DFT results

* amorphous InGaZnO4 (cooled at 270 K/ps), O atom (neighbours In at 2.05 Å (which has 5 O), In at 2.08 Å (6 O), In at 2.12 Å (6 O); 3.73 Å from the defect) at an O vacancy (charge 0; the missing O was bonded to 2 In and 1 Ga; nearest metals Ga at 1.1 Å, In at 2.0 Å, In at 3.0 Å, Zn at 3.2 Å and In at 3.6 Å): r²SCAN with a full core hole (remark: such values missed their lab check; a learned potential made the glass; includes a lasting rearrangement of the glass) shift of the onset of the O K-edge absorption (relative to the same atom without the defect) -0.96 eV, shift of the centroid of the O K-edge absorption (relative to the same atom without the defect) 0.00 eV